First-principles data

Task: estimate the r2SCAN result for tetragonal CaMg3N4Si (space group I41/a, #88).
Answer: maximum polar-mode LO frequency ωLO 905 cm⁻¹

Q: What does r2SCAN give for monazite-type CaO4Se?
A: The maximum polar-mode LO frequency ωLO is 953 cm⁻¹.

Q: What does r2SCAN and r2SCAN+rVV10 give for orthorhombic Al3ITe3 (space group Pnma, #62)?
A: The maximum polar-mode LO frequency ωLO is 413 cm⁻¹.

Task: estimate the r2SCAN result for IrSiSe (space group P21/c).
Answer: maximum polar-mode LO frequency ωLO 477 cm⁻¹

Task: estimate the r2SCAN result for trigonal Ag2BaMgO8V2 (space group P-3, #147).
Answer: maximum polar-mode LO frequency ωLO 930 cm⁻¹

Task: estimate the r2SCAN result for tetragonal Ba2N2Zn (space group I4/mmm, #139).
Answer: maximum polar-mode LO frequency ωLO 756 cm⁻¹

Task: estimate the r2SCAN and r2SCAN+rVV10 result for monoclinic Se2Te (space group P21, #4).
Answer: maximum polar-mode LO frequency ωLO 227 cm⁻¹

Task: estimate the r2SCAN result for rhombohedral Al3GaO6 (space group R-3, #148).
Answer: maximum polar-mode LO frequency ωLO 857 cm⁻¹

Task: estimate the r2SCAN and HSE06 result for tetragonal Mn2O3Pr2Se2 (space group I4/mmm, #139).
Answer: maximum polar-mode LO frequency ωLO 544 cm⁻¹

Task: estimate the r2SCAN+U and HSE06 result for monoclinic CrF6Li2 (space group P21/c, #14).
Answer: maximum polar-mode LO frequency ωLO 735 cm⁻¹

Q: What does r2SCAN give for monoclinic BaBiO3 (space group C2/m, #12)?
A: The maximum polar-mode LO frequency ωLO is 526 cm⁻¹.

Task: estimate the r2SCAN result for LiCaN (space group Pnma).
Answer: maximum polar-mode LO frequency ωLO 591 cm⁻¹